We ran rev-vdW-DF2 on the band of the antisymmetric deformation of NH3 bonded to Ga (mixed with the scissor of NH2 bonded to Ga; 6 modes per cell) on GaN(0001) surface with 75% of the surface Ga sites terminated by NH$_2$ and 25% by NH$_3$ (1.0 nm² surface cell) (remark: the slab has an unscreened polarization field) and found that its intensity-weighted average harmonic wavenumber is 1623 1/cm.
When the band of the O-H stretch of OH bonded to Ge and Hf (one mode per cell) at the reacting site after the step O-H* + HfCl4 → O-HfCl3* + HCl on (2×1)-reconstructed Ge(100) surface with each dimer capped by one OH and one H and all OH on the same side of the row (1.3 nm² surface cell) is calculated with r2SCAN+rVV10 (remark: the product may have lower forms), the harm. freq. is 3634 1/cm, the anharmonic wavenumber estimated from a Morse potential is 3438 1/cm and the ω$_{harm}$ (D in place of H) is 2644 1/cm.
We ran rev-vdW-DF2 on the band of the O-H stretch of OH bonded to two Zn (the higher in wavenumber of 2 such; one mode per cell) on amorphous InGaZnO4 with 6.9 OH per nm² (1.2 nm² cell) (remark: such values missed their lab check in r2SCAN+rVV10; one small patch, and a learned potential made the glass) and found that its harm. freq. is 3678 1/cm.
We ran PBEsol on the band of the wag of SiH2 bonded to Cl and Ge (one mode per cell) at the reacting site after the step SiH2Cl2(g) → SiH2Cl* + Cl* (at neighbouring atoms of two dimers in one row (bare Ge and bare Ge)) on otherwise H-covered Si(001)-2×1 (2.4 nm² cell) (remark: the product may have lower forms) and found that its harm. freq. is 757 1/cm.
We ran PBEsol at r2SCAN's lattice on C on Al's site next to Y on Al's site in α-Al2O3 (R-3c) (charge +1, C1 symmetry, local vibrational mode: the highest of 3) (remark: its lab check passed, but had no case like this) and found that its harm. freq. is 1417 1/cm.
When the band of the O-H stretch of hydrogen-bonded OH bonded to Al (one mode per cell) on AlN(0001), with OH on three in four of the top Al atoms and H2O on the rest (1.0 nm² cell) is calculated with rev-vdW-DF2 (remark: the slab has an unscreened polarization field), the harm. freq. is 3528 1/cm.
We ran PBEsol on the band of the torsion of OH bonded to Hf (mixed with the bend of OH bonded to two Hf; the higher in wavenumber of 2 such; one mode per cell) on a-HfO$_2$ with 6.7 surface OH sites per nm² (1.2 nm² surface cell) (remark: such values missed their lab check in r2SCAN+rVV10; one small patch, and a learned potential made the glass) and found that its harm. freq. is 701 1/cm.
When the band of the Si-N stretch of NH2 bonded to Si (mixed with the motion of the slab's own bonds; one mode per cell) at the reacting site before the step N-H* + SiH3(NiPr2) → N-SiH3* + HNiPr2 on β-Si3N4(0001) with 6.0 NH2 and 6.0 NH per nm² (1.5 nm² cell) is calculated with PBEsol (remark: such values missed their lab check in r2SCAN+rVV10), the harm. freq. is 824 1/cm.
When a H$_{\mathrm{i}}$-V$_{\mathrm{Mg}}$ pair in MgO (magnesium oxide) (charge -1, C4v symmetry, local vibrational mode: the 2nd highest of 2, a bend or wag of H across its bond to O, 2-fold degenerate) is calculated with r²SCAN, the harm. freq. is 850 1/cm and the harmonic frequency from the reduced set of displacements used to compare functionals is 852 1/cm.
We ran HSE06 on H$_{\mathrm{i}}$ in 2H-tungsten disulfide (2H polytype, at the measured lattice, charge -1, Cs symmetry, local vibrational mode: the 3rd highest of 4, a bend or wag of H across its bond to S) and found that its harm. freq. is 754 1/cm.
We ran PBEsol on the band of the bend of CH bonded to two C and Hf (mixed with the C-C stretch of CH bonded to two C and Hf; the 3rd highest in wavenumber of 6 such; 2 modes per cell) at the reacting site after the step O-H* + O-Hf(C5H5)(NMe2)2* → (O)2Hf(C5H5)(NMe2)* + HNMe2 (earlier: HfCp(NMe2)3 binds at O-H and loses NMe2 as HNMe2) on amorphous SiO2 with 4.1 OH per nm² (1.5 nm² cell) (remark: such values missed their lab check in r2SCAN+rVV10; one small patch, and a learned potential made the glass; the product may have lower forms) and found that its intensity-weighted average harmonic wavenumber is 1056 1/cm.
When a H$_{\mathrm{i}}$-C$_{\mathrm{P}}$ pair in InP (indium phosphide) (charge 0, C3v symmetry, local vibrational mode: the 2nd highest of 4, a bend or wag of H across its bond to C, 2-fold degenerate) is calculated with RPBE at r2SCAN's lattice, the harmonic wavenumber for a supercell of 64 lattice sites with single-k-point sampling is 685 1/cm.
We ran RPBE at r2SCAN's lattice on a H$_{\mathrm{i}}$-Sc$_{\mathrm{Hf}}$ pair in ordered Hf$_{0.5}$Zr$_{0.5}$O$_2$ (Pc, no. 7) (polar orthorhombic phase, Hf and Zr in alternate (001) planes, charge 0, C1 symmetry, local vibrational mode: the highest of 3, mainly a stretch of O-H) and found that its harm. freq. is 3530 1/cm.
We ran HSE06 at r2SCAN's lattice on a C$_{\mathrm{O}}$-C$_{\mathrm{O}}$ pair in β-gallium(III) oxide (charge -2, at a 3-fold site of O, Ci but nearly C2h symmetry, local vibrational mode: the highest of 3, shared by the defect's C and C) (remark: its lab check passed, but had no case like this) and found that its harm. freq. is 940 1/cm.
When a P$_{\mathrm{Si}}$-N$_{\mathrm{O}}$ pair in zircon-type hafnium silicate (charge -2, Cs symmetry, local vibrational mode: the highest of 3, mainly a stretch of P-N) is calculated with RPBE at r2SCAN's lattice (remark: its lab check passed, but had no case like this; may lie within the host's longitudinal optical band), the harm. freq. is 1162 1/cm.
When the band of the Ge-H stretch of GeH3 bonded to Si (one mode per cell) at the reacting site after the step GeH4(g) → GeH3* + H* (at the two atoms of one dimer (bare Si and bare Si)) on clean Si0.75Ge0.25(001)-2×1 (2.4 nm² surface cell) is calculated with PBEsol (remark: the product may have lower forms), the harm. freq. is 2080 1/cm.
When O on Se's site next to a vacancy of W in 2H-WSe2 (P63/mmc) (2H polytype, at the measured lattice, charge 0, Cs symmetry, local vibrational mode: the 3rd highest of 4) is calculated with PBEsol (remark: the ground state's spin is unsure; may lie within the host's longitudinal optical band), the harm. freq. is 301 1/cm.
When a C$_{\mathrm{i}}$-B$_{\mathrm{Si}}$ pair in 4H-silicon carbide (4H polytype, charge 0, Cs symmetry, local vibrational mode: the 2nd highest of 5) is calculated with r²SCAN, the harm. freq. is 1044 1/cm and the harmonic local-mode frequency with boron-10 substituted for the defect's boron-11 atom is 1070 1/cm.
When gaseous NClBr (name: bromochloronitrogen) is calculated with ωB97X-D3(BJ), the harmonic wavenumber of normal mode 1 of 3 in order of increasing frequency is 270 1/cm, the harmonic wavenumber of normal mode 2 of 3 in order of increasing frequency is 633 1/cm and the harmonic wavenumber of normal mode 3 of 3 in order of increasing frequency is 762 1/cm.
We ran HSE06 at r2SCAN's lattice on a H$_{\mathrm{i}}$-La$_{\mathrm{Zr}}$ pair in monoclinic zirconium dioxide (charge -2, C1 symmetry, local vibrational mode: the 3rd highest of 3) and found that its harmonic wavenumber for a supercell of 72 lattice sites with single-k-point sampling is 940 1/cm.
We ran rev-vdW-DF2 on the band of the antisymmetric C-H stretch of CH3 bonded to C (6 modes per cell) at the reacting site after the step AsH2C(CH3)3(g) → AsHC(CH3)3* + H* (at two bonded surface atoms (bare Al and bare As)) on clean AlAs(110) (1.4 nm² surface cell) (remark: the product may have lower forms) and found that its intensity-weighted average harmonic wavenumber is 2978 1/cm.
We ran ωB97X-D3(BJ) on gaseous ZrOI2⁺ (doublet, cation of: diiodooxozirconium) and found that its harmonic wavenumber of normal mode 1 of 6 in order of increasing frequency is 101 1/cm, its harmonic wavenumber of normal mode 2 of 6 in order of increasing frequency is 119 1/cm, its harmonic wavenumber of normal mode 3 of 6 in order of increasing frequency is 138 1/cm, its harmonic wavenumber of normal mode 4 of 6 in order of increasing frequency is 201 1/cm, its harmonic wavenumber of normal mode 5 of 6 in order of increasing frequency is 256 1/cm and its harmonic wavenumber of normal mode 6 of 6 in order of increasing frequency is 1058 1/cm.